Simulation summary

- InN (space group #186), I1 stacking fault on (0001), 2% in-plane biaxial compression: HSE06 on r²SCAN geometries −eΔφ across the fault, going toward the cation face (φ = electrostatic potential) -0.081 eV
- amorphous In-Ga-Zn oxide (In:Ga:Zn = 4:2:3), In atom (bonded to 5 O; 2.63 Å from the defect) at interstitial H (charge +1; as a hydroxyl; nearest metals In at 2.6 Å, In at 2.6 Å, In at 2.7 Å, Ga at 2.8 Å and In at 3.0 Å): LAK on r²SCAN geometries (remark: such values missed their lab check, which had only other elements; a learned potential made the glass; the sign means little, as η is near 1) ¹¹⁵In NQCC (C_Q) 230 MHz
- Ga2O3 (amorphous), Ga atom (neighbours O at 1.84, 1.91, 1.97 and 2.01 Å; H at 1.71 Å; nearest metal Ga at 2.85 Å; 1.71 Å from the defect) at an O vacancy holding two H (charge +2; as one H on metal and a hydroxyl; the missing O was bonded to 3 Ga; nearest metals Ga at 1.8 Å, Ga at 1.9 Å, Ga at 2.4 Å, Ga at 3.1 Å and Ga at 3.5 Å): LAK ΔSCF on r²SCAN geometries (remark: not checked against measurements; a learned potential made the glass; without the cell's charged background, about 0.2 eV higher per unit of positive charge) Ga 2p core-level shift (CLS) from the mean Ga binding energy in the pristine film 0.51 eV
- loss of CF3 from C6F12O to give CF3CFC(O)CF2CF3 in the gas phase, parent molecule: perfluoro(2-methyl-3-pentanone): PBE0-D3(BJ)//ωB97X-D3(BJ) (remark: not checked against measurements) D_0 3.05 eV
- the gas-phase reaction Ru(allyl)2(cod) → Ru(allyl)2 + cod, cod: 1,5-cyclooctadiene: r²SCAN-D4//PBE0-D3(BJ) (remark: not checked against measurements; a ground state's spin is unsure) bond dissociation enthalpy at 298 K 240.2 kJ/mol
- aqueous cleavage of the Si-N bond of Si(NH2)2F-NHSiH3 (a cluster model of silicon nitride) by water (helped by NH4⁺), associative pathway, 3 additional explicit waters, etchant concentration 1 mol/L: ωB97M-V/SMD//B3LYP-D4 (remark: this method missed its lab check) relative Gibbs energy of adduct IM6 at 25 °C (separated reactants = 0) -45.3 kJ/mol, Gibbs energy of the seventh transition state relative to the separated reactants (Si-N breaks, 25 °C) -26.8 kJ/mol, G_rel of the product complex (25 °C, reference: infinitely separated reactants) -64.3 kJ/mol
- amorphous In-Ga oxide (In:Ga = 2:1), O vacancy (charge +1; the missing O was bonded to 4 In; nearest metals In at 2.1 Å, In at 2.2 Å, In at 2.4 Å, In at 2.5 Å and Ga at 3.4 Å): LAK on r²SCAN geometries (remark: not checked against measurements; a learned potential made the glass; it may ionize in a larger cell; this form is never the stable one in HSE06) square root of the second central moment of the full EPR spectrum due to In, Ga and H hyperfine interactions 175.8 mT, RMS field spread σ_B of the whole In, Ga and H EPR hyperfine pattern about its center of gravity (largest single-nucleus contribution excluded) 82.8 mT, spin delocalization (participation ratio, fraction of the ~180-atom cell) 0.105
- BPSG (Si28B6P4O75 model, Si:B:P = 14:3:2), one CH4 molecule, one cell's bottleneck, ring composition 7 Si, 1 B, 3 P, 11 O, center 2.22 Å from the nearest unperturbed host atom, shortest guest–host distance 2.15 Å (H–O): r²SCAN+rVV10 (remark: the glass is a bond-switching model) distance covered in the barrier-crossing hop 3.9 Å, greatest start-to-end displacement of an atom of the glass matrix in the activated hop 0.7 Å, energy barrier for that single jump from its higher-energy side at coarser settings 0.51 eV, saddle-point energy of that single hop relative to its lower-energy endpoint (lower-precision settings) 0.94 eV
- conversion of Ir(CH3CH(CH2)CH3)F5 + H to IrF5 + CH3CH(CH3)CH3 (all species adsorbed) on the Al/Ir termination of IrAl(110): optB88-vdW//rev-vdW-DF2 (remark: this method puts whole depositions too far uphill; a bond is so stretched that an adsorbate may be little more than its pieces) reaction energy at infinite separation of the adsorbed species -0.53 eV
- amorphous phase of Si2N2O, reaction Si-O + NH3 → Si-NH2 + H-O of one molecule with one Si-O bond, one bond selected for low E_TS, r = 1.63 Å, θ(Si–O–Si) = 120°, nearest neighbors of attacked Si: 3 O and 1 N, of leaving O: 2 Si: PBE0-D3(BJ) on r²SCAN+rVV10 geometries (remark: not checked against measurements; a learned potential made the glass) energy of the pre-reaction complex relative to the gas-phase molecule and the bare glass -1.04 eV
- bare bixbyite-type Y2O3(111), reaction Y* + 3 Hacac(g) → Y vacancy holding 3 H + Y(acac)3(g) at a top Y atom (originally bonded to 5 O), surface unit cell of 1.94 nm²: rev-vdW-DF2//r²SCAN+rVV10 (remark: r2SCAN+rVV10 missed its lab check on which materials etch) energy change of the overall reaction per etched atom -1.46 eV
- ScF3(100) at its fivefold site, reaction Sc* + 3 F* + 2 HCl(g) → Sc vacancy + ScFCl2(g) + 2 HF(g) at a top Sc atom (originally bonded to 5 F), surface unit cell of 1.62 nm²: HSE06-D3(BJ)//r²SCAN+rVV10 (remark: r2SCAN+rVV10 missed its lab check on which materials etch; the vacancy's form may be peculiar to r2SCAN+rVV10) energy change of the overall reaction per etched atom 5.96 eV
- 3C-SiC (F-43m) with Sb on 0.926% of the Si sites (4.5×10²⁰ cm⁻³), periodic array of neutral dopants, at the undoped r2SCAN lattice, no spin-orbit coupling: TASK on r²SCAN geometries (remark: not checked against measurements) E_F relative to the CB edge (undoped host, rigid bands, equal number of added electrons) 0.324 eV, density of states at the Fermi energy for a rigid-band model of the pristine host with equal electron density 2.2e+21 per eV per cm³
- the gas-phase dissociation AsHI → AsI + H: B2GP-PLYP-D3(BJ)//ωB97X-D3(BJ) (remark: not checked against measurements) D_0 2.66 eV
- H-transfer step from adsorbed CH2NC(CH3)NC to the Co(0001) surface, CH2NC(CH3)NC* → CHNC(CH3)NC* + H*: rev-vdW-DF2 (remark: this method missed its lab check) energy barrier for the surface reaction from the adsorbed initial state 0.38 eV
- amorphous InGaZnO_x (In/Ga/Zn molar ratio 1/2/1), In atom (bonded to 5 O at 2.10 to 2.20 Å), quenched structure 1, no defects: r²SCAN with semicore states (remark: such values missed their lab check, which had only other elements; a learned potential made the glass) ¹¹⁵In NQCC (C_Q) 269 MHz
- free-standing (001) slab of polar orthorhombic (Pca21) HfO2 with 6 cation layers, c as polar axis, positive polar surface functionalized with NH2⁻ and negative one with H⁺, areal density 1 per 26 Å² each: HSE06 on r²SCAN+rVV10 geometries (remark: not checked against measurements; sensitive to the arrangement of H; the k-mesh can miss a band edge) ionization potential (IP) on the positive-polarization side 5.88 eV, ionization energy of the negative polar surface 7.15 eV, electron affinity χ of the positively poled surface 1.17 eV, EA of the negatively polarized surface 2.44 eV, calculated electronic band gap (counting any surface states) 4.70 eV
- gaseous Zr(OEt)2⁺, doublet, cation of: diethoxozirconium: ωB97X-D3(BJ) Zr–O interatomic distance (central atom to ligand) 1.846 Å, bond angle ∠(O–Zr–O) 113 °
- RhAl (space group #221), H trapped at a vacancy of Al, H coordination: 2 Rh + 1 Al: r²SCAN (remark: not checked against measurements) interstitial H–vacancy binding energy without zero-point correction (positive = attractive) 0.98 eV, ZPE-corrected binding energy of interstitial hydrogen to the vacancy (positive for attraction) 0.98 eV
- α-cristobalite SiO2(101) with 2.4 OSiMe3 and 2.4 OH per nm², N atom (in N2O; bonded to N and O) of reacted N2O (turned into CH3N2O (with CH3 from the slab, on Si)), coverage 0.61 per nm²: r²SCAN ΔSCF on r²SCAN+rVV10 geometries (remark: its lab check passed, but had no case like this; one of several forms of this termination; other products may be lower) BE(N 1s) relative to E_vac of the surface prior to adsorption (single-line experimental calibration) 406.82 eV
- HfZrO4 (space group #2), Al_Hf defect, ordered alloy: r²SCAN with HSE06 band edges + a polaron self-interaction correction (remark: a charge may not be stable; the host's gap may be too narrow; the carriers probably lie mostly on the host's atoms; this method missed its lab check) trap level E_t − E_v (+1/0) 0.99 eV, donor ionization energy (+1/0) 4.38 eV, acceptor ionization energy (0/-1) 1.09 eV, trap depth E_c − E_t (0/-1) 4.29 eV
- Si, Sn_Si–Si_i complex, charge +1, spin 1/2, about Cs symmetry, nucleus: Sn with 5 Si at 2.52 to 2.68 Å, part of the defect, 2.68 Å from the atom with the most spin: PBEsol on HSE06 geometries (remark: this charge is never the stable one; rough, as it's sensitive to the k-mesh; the isotropic part lacks core polarization) ¹¹⁹Sn isotropic hyperfine parameter -27.5 MHz, axial component b of the tin-119 hyperfine tensor (A∥ = A_iso + 2b) -3.33 MHz
- non-crystalline Ga-Zn oxide of metal composition Ga:Zn = 1:5, Zn atom (bonded to 4 O; 3.78 Å from the defect) at interstitial H (charge -1; as a hydroxyl; nearest metals Zn at 2.5 Å, Zn at 2.6 Å, Zn at 2.7 Å, Zn at 3.0 Å and Zn at 3.0 Å): HSE06 on r²SCAN geometries (remark: such values missed their lab check; a learned potential made the glass; it may ionize in a larger cell; metals trap two of the electrons, and in HSE06 such forms are almost never as stable as charge +1) ⁶⁷Zn C_Q -19.3 MHz
- an isolated pair of neutral Br and Tc atoms, lowest electronic state found, relative to the separate atoms: scalar-relativistic PBE0 (remark: not checked against measurements) interatomic potential at 0.7 Å 715.3 eV, interatomic potential at 0.8 Å 445.1 eV, interatomic potential at 0.9 Å 283.2 eV, interatomic potential at 1 Å 180.5 eV, interatomic potential at 1.1 Å 115.0 eV, interatomic potential at 1.2 Å 73.08 eV
- reaction CoCp(CO)2* + H* → Co(CO)2* + CpH* on Al/Co-terminated CoAl(110): r²SCAN+rVV10//rev-vdW-DF2 (remark: the same calculation in rev-vdW-DF2 missed its lab check; the program warned about an electronic state; the energy of spin polarization is rev-vdW-DF2's; only an estimate, as no saddle converged; the slab's lower magnetic state isn't used) E_a relative to separately adsorbed reactants 1.64 eV
- rutile TiO2 with 1 Ti replaced by Pb and 1 oxygen vacancy in a supercell of 16 formula units, lowest-energy arrangement identified, zero stress, space group Cm (No. 8), axes of the ideal rutile cell with a ≤ b: GGA-PBEsol (remark: the same calculation in PBEsol on the r2SCAN+rVV10 structure missed its lab check; the rutile cell is partly reconstructed; the rutile cell can't hold a distortion that may lower it) optical dielectric constant along the a axis 6.82, high-frequency dielectric constant along b 6.82, high-frequency relative permittivity parallel to the c axis 8.06
- S substituting for Si at the metastable form of the coincidence interface of Si-terminated NiSi2(111) with N-terminated TiN(111), 0.88 nm² of interface per solute atom, surface cell ratio 7:12, relative rotation 10.9°, residual TiN strain -2.8% / -2.8%: r²SCAN (remark: not checked against measurements; an idealized interface, with no sites tried inside the TiN; the clean interface may be only metastable) minimum segregation energy over all sites, relative to a substitutional site in bulk NiSi2 (negative if bound) -1.27 eV
- wurtzite AlN with Zn on 16.7% of the cation sites and Zr on 16.7% of the cation sites, stress-free, one quasi-random Al32Zn8Zr8N48 cell, single domain: LDA (remark: the same calculation in r2SCAN+rVV10 missed its lab check) piezoelectric charge constant d33 15.4 pm/V, piezoelectric charge constant d31 -6.0 pm/V, piezoelectric charge constant d15 -4.1 pm/V, piezoelectric strain coefficient d33,f of a laterally clamped film, along c 9.16 pm/V
- pristine TiN(100), reaction MoCl5 → MoCl5* (between the inhibitors) at a full inhibitor layer of methanethiol (bound by MeSH → CH3S* + ½ H2; 6.2 per nm²), 1.78 nm² periodic slab, gas held at 10 Pa: transition-state theory on optB88-vdW//r²SCAN+rVV10 (remark: not checked against measurements; from a constrained structure, not a true saddle; its electronic state is in doubt; the adsorbed precursor is ionized, so this holds only at about one per cell; the top may be a constrained point on the way into the layer; with estimated vibrations) log10(k/s⁻¹) from the adsorbed state at 400 °C 9.4
- Y in place of Hf at the head-to-tail 90° domain wall on (011) in polar orthorhombic (Pca21) HfO2, a twin that exchanges b and c, by the operation (a,c,b), charge -1, defect at (0, 0, 0) of the non-polar parent's cell, one defect per 74 Å² of wall: r²SCAN+rVV10 (remark: not checked against measurements; the periodic cell distorts the wall's potential step; uncorrected for its images' field, which can attract the wall) domain-wall binding energy of the defect (positive = bound) 0.041 eV, abs(ΔE) between the two domains 0.001 eV
- gaseous TiCp⁻, triplet, anion of: (cyclopentadienyl)titanium: r²SCAN-D4//ωB97X-D3(BJ) (remark: the singlet is spin-contaminated, so the true gap is probably about twice this; a ground state's spin is unsure; an electronic state is unsure) ΔE(triplet → singlet) excluding zero-point energy 0.31 eV
- amorphous In-Ga-Zn oxide (In:Ga:Zn = 10:1:1), O atom (bonded to 3 In and 1 Zn; 3.60 Å from the defect) at an O vacancy (charge 0; the missing O was bonded to 3 In; nearest metals In at 1.7 Å, In at 2.1 Å, In at 2.1 Å, In at 3.1 Å and In at 3.6 Å): r²SCAN (remark: such values missed their lab check; a learned potential made the glass) nuclear quadrupole coupling constant C_Q of ¹⁷O 3.76 MHz, quadrupolar asymmetry parameter η_Q 0.34